Computed values

formula	space group	case	functional	remark	result
*CH3OH → *CH2OH + *H on PF3*-precovered Rh(111), 3.0 PF3* nm⁻²	-	surface cell area 1.01 nm²	harmonic transition-state theory on optB88-vdW//rev-vdW-DF2	the same calculation in rev-vdW-DF2 missed its lab check on clean surfaces' barriers	log10 of the forward rate constant in s⁻¹ (200 °C) 5.6; log10 of the forward rate constant in s⁻¹ (300 °C) 6.8; log10 of the forward rate constant in s⁻¹ (400 °C) 7.6; log10 of the backward rate constant in s⁻¹ (300 °C, per site at unit coverages) 6.5
AlN	-	N vacancy paired with Al-site Be (V_N–Be_Al), charge -1, spin 1/2, about Cs symmetry, nucleus: N with 4 Al at 1.86 to 1.94 Å, 4.78 Å from the atom with the most spin, mean of 2 alike	r2SCAN on HSE06 geometries	the sign means little, as η is near 1	quadrupole coupling eQVzz/h of ¹⁴N 0.22 MHz
amorphous oxide of In and Zn in the atomic ratio 2:1	-	Zn atom (bonded to 4 O at 1.90 to 1.99 Å), quenched structure 7, no defects	LAK on r2SCAN geometries	such values missed their lab check; a learned potential made the glass	quadrupole coupling C_Q of ⁶⁷Zn 19.8 MHz
adsorbate-free amorphous Al2O3	-	recoil ejection of O from the surface, single trajectory, O bonded to 3 Al atoms of the slab and 0.71 Å lower than the highest atom, given 12.44 eV of kinetic energy along the outward normal, 1.11 nm² supercell, T = 0 K	r2SCAN molecular dynamics	a learned potential made the glass	force pulling the O back (at 50.77 fs) 0.53 eV/Å; force pulling the O back (at 64.24 fs) 0.25 eV/Å
monoclinic HfO2	P21/c, no. 14	Rh at an interstitial site (Rh_i), charge +2, spin 1/2, about Ci symmetry, nucleus: Hf with 7 O at 2.04 to 2.25 Å and 1 Rh at 2.57 Å, 2.57 Å from the atom with the most spin, mean of 2 alike	r2SCAN on HSE06 geometries	hardly checked against measurements for such a metal; the isotropic part lacks core polarization	isotropic ¹⁷⁷Hf hyperfine coupling a -2.62 MHz; axial ¹⁷⁷Hf hyperfine coupling b (A∥ = a + 2b) 0.47 MHz
beta-Ga2O3	C2/m, no. 12	O-site Br (Br_O), O site, CN = 3 (Ga), d_avg = 1.91 Å, M = 0 μB (q = +3), 1 μB (q = +2)	HSE06 hybrid DFT	one charge is never the lowest (negative U)	mass-weighted displacement ΔQ between the charge states (+3/+2) 5.34 amu^½ Å; largest displacement of an atom between the charge states (+3/+2) 0.59 Å
MoC	P-6m2, no. 187	C-site Ga (Ga_C)	RPBE on r2SCAN geometries	not checked against measurements	solution energy (against bulk Ga and diamond) 4.86 eV
orthorhombic (Pca2_1) Hf0.5Zr0.5O2(111) ferroelectric capacitor with Ru(0001) electrodes at zero bias	-	6 cation planes thick, ordered alloy, hcp Ru strained to fit the film, abrupt single-domain model, polarization counted from cubic fluorite, with V in place of all the outermost cations and 1/2 O added for each outermost cation at its top interface	spin-polarized r2SCAN+rVV10 on geometries relaxed without spin	not checked against measurements	energy difference between the polarities (polarized up minus down) -0.52 J/m²
cubic Sc2O3	Ia-3, no. 206	O vacancy paired with O-site F (V_O–F_O), charge state -3	r2SCAN meta-GGA	leaves out electrons in basins with no nucleus	Bader charge of O (one atom 3.0 Å from the defect's centre) -1.39 e; Bader charge of O (one atom 3.2 Å from the defect's centre) -1.40 e; Bader charge of O (mean over 2 atoms 3.3 Å from the defect's centre) -1.40 e; Bader charge of Sc (one atom 3.6 Å from the defect's centre) 1.84 e; Bader charge of Sc (one atom 3.7 Å from the defect's centre) 1.69 e; Bader charge of O (one atom 3.8 Å from the defect's centre) -1.39 e
the gas-phase dissociation Co(acac)(C2H4) → Co(C2H4) + acac	-	acac: acetylacetonato	B2GP-PLYP-D3(BJ)//ωB97X-D3(BJ)	not checked against measurements; spin-contaminated; a ground state's spin is unsure	bond dissociation energy at 0 K 4.92 eV
amorphous Ga-Zn oxide (Ga:Zn = 5:1)	-	O atom (bonded to 2 Ga and 1 Zn; 2.58 Å from the defect) at an O vacancy holding one H (charge +1; as H on metal; the missing O was bonded to 3 Ga; nearest metals Ga at 1.6 Å, Ga at 1.9 Å, Ga at 2.3 Å, Ga at 3.2 Å and Ga at 3.6 Å)	HSE06 on r2SCAN geometries	such values missed their lab check; a learned potential made the glass; includes a lasting rearrangement of the glass	quadrupole coupling C_Q of ¹⁷O -3.61 MHz
MgZnO2(Pmc21):Ga_Mg 6.25%, 1.3×10²¹ cm⁻³	-	ordered alloy, periodic array of neutral dopants, at the undoped r2SCAN lattice, site symmetry m	r2SCAN meta-GGA	not checked against measurements	mean nearest-neighbor distance of Ga 1.881 Å; shortest nearest-neighbor distance of Ga 1.877 Å; longest nearest-neighbor distance of Ga 1.886 Å; displacement of Ga from the lattice site 0.02 Å; mean nearest-neighbor distance of the replaced atom in the undoped host 1.964 Å
amorphous oxide with a metal composition of In:Ga:Zn = 1:1:2	-	In atom (bonded to 4 O and 1 H; to 5 O without the defect; 2.21 Å from the defect) at an O vacancy holding two H (charge +2; as one H on metal and a hydroxyl; the missing O was bonded to 1 In, 1 Ga and 2 Zn; nearest metals Zn at 2.0 Å, Zn at 2.0 Å, In at 2.2 Å, Ga at 2.4 Å and Zn at 3.4 Å)	r2SCAN meta-GGA	not checked against measurements; a learned potential made the glass; without the cell's charged background, about 0.2 eV higher per unit of positive charge; with the core hole its sign may differ	initial-state In 1s binding-energy shift (relative to its element's mean in the defect-free film) 0.83 eV; initial-state In 1s binding-energy shift (relative to the same atom without the defect) 0.54 eV
a-HfO2/a-SiO2 between TiN(001) electrodes with 1.7 extra O atoms per nm²	-	N atom (bonded to 6 Ti at 2.09 to 2.17 Å; 2.9 Å from the defect's centre; 2.1 Å into the electrode from the electrode's outer plane against the amorphous HfO2) at O on N's site (in the electrode's outer plane against the amorphous HfO2) in a stack	r2SCAN ΔSCF	atoms' shifts narrowly missed their lab check; one small model of the interface; the stack has a lower, rebuilt form	core-level N 1s binding energy (from the Fermi level, calibrated to one measured line) 397.31 eV; core-level N 1s binding-energy shift (relative to the mean line inside the electrode without the defect) 0.13 eV
amorphous oxide with a metal composition of In:Ga:Zn = 2:1:3	-	O atom (bonded to 1 In and 2 Zn; 3.20 Å from the defect) at an O vacancy holding one H (charge -1; as H on metal; the missing O was bonded to 1 Ga and 3 Zn; nearest metals Ga at 1.8 Å, Zn at 1.9 Å, Zn at 2.5 Å, Zn at 2.9 Å and Zn at 3.3 Å)	LAK on r2SCAN geometries	such values missed their lab check; a learned potential made the glass; it may ionize in a larger cell; metals trap two of the electrons, and in HSE06 such forms are almost never as stable as charge +1	quadrupole coupling C_Q of ¹⁷O 5.15 MHz
hexagonal La2O3	-	La-site Si paired with O-site N (Si_La–N_O), charge +3, at a 4-fold site of O, C1 symmetry, local vibrational mode: the 2nd highest of 5	r2SCAN meta-GGA	its lab check passed, but had no case like this	isotope shift of the harmonic wavenumber (³⁰Si in place of ²⁸Si at the defect's Si) -14.6 cm-1
zinc-blende GaAs	F-43m	Cu on Ga's site next to Te on As's site, charge -1, atom: Cu with 3 As at 2.34 Å and 1 Te at 2.56 Å, part of the defect	r2SCAN meta-GGA	-	Bader charge of Cu (ground state) 0.17 e
low quartz (SiO2)	-	Si-site Hg (Hg_Si), charge -1, spin 1/2, about C2 symmetry, nucleus: O with 1 Si at 1.58 Å and 1 Hg at 2.20 Å, 2.2 Å from the atom with the most spin, mean of 2 alike	PBEsol on HSE06 geometries	the sign means little, as η is near 1	quadrupole coupling eQVzz/h of ¹⁷O -4.87 MHz
isolated Sc atom on free-standing monolayer h-BN with a four-atom hole (one N and its 3 neighbours) passivated by one H on each of its 6 rim atoms	-	adsorption configuration, supercell of 74 atoms excluding the adatom	HSE06+rVV10 on r2SCAN+rVV10 geometries	-	highest filled level relative to the vacuum (on the atom's side) -3.67 eV; lowest empty level relative to the vacuum (on the atom's side) -1.76 eV
gas-phase dissociative electron attachment e⁻ + SiCl2(NEt2) → SiCl(NEt2) + Cl⁻	-	-	CCSD(T)//ωB97X-D3(BJ)	not checked against measurements	thermochemical threshold energy at 0 K -0.91 eV
Si	-	C at an interstitial site paired with a substitutional Al dopant (C_i–Al_Si), total magnetic moment 0 μB for q = +1 and 1 μB for q = 0, metastable configuration at q = +1	r2SCAN meta-GGA	the same atoms are lower as another defect; one charge would lose its carrier to a band; such values missed their lab check	relaxation energy (charge +1, from the geometry of charge 0) 0.04 eV; Huang Rhys factor (charge +1, from the geometry of charge 0) 2.3; effective phonon energy (charge +1, along the +1/0 configuration coordinate) 19 meV; relaxation energy (charge 0, from the geometry of charge +1) 0.05 eV; Huang Rhys factor (charge 0, from the geometry of charge +1) 2.6; effective phonon energy (charge 0, along the +1/0 configuration coordinate) 21 meV
C-type Y2O3	-	Y-site Sn (Sn_Y), charge -2, spin 1/2, on the Y site with 6 O at a mean 2.28 Å, about C3 symmetry, nucleus: Sn with 3 O at 2.39 to 2.40 Å, part of the defect and with the most spin	PBEsol on HSE06 geometries	this charge is never the stable one; the isotropic part lacks core polarization	isotropic ¹¹⁹Sn hyperfine coupling a 267 MHz; axial ¹¹⁹Sn hyperfine coupling b (A∥ = a + 2b) -388 MHz
Cu	Fm-3m, no. 225	substitutional Al-Co pair (both on Cu sites), 108 atoms in the defect-free supercell	RPBE on rescaled r2SCAN geometries	not checked against measurements; only an order of magnitude, with no vibrational entropy	log10 of the equilibrium pairing constant (the pairs' concentration over the product of the lone atoms', all per host atom, in dilute solution at 100 °C) 2.8; log10 of the equilibrium pairing constant (the pairs' concentration over the product of the lone atoms', all per host atom, in dilute solution at 400 °C) 2.2
amorphous oxide of In and Zn in the atomic ratio 1:1	-	O atom (bonded to 3 In and 1 Zn; 3.60 Å from the defect) at an O vacancy (charge 0; the missing O was bonded to 3 In; nearest metals In at 2.0 Å, In at 2.3 Å, In at 2.6 Å, Zn at 3.2 Å and Zn at 3.3 Å)	r2SCAN meta-GGA	such values missed their lab check; a learned potential made the glass; it may ionize in a larger cell	quadrupole coupling C_Q of ¹⁷O 2.78 MHz; field-gradient asymmetry η 0.47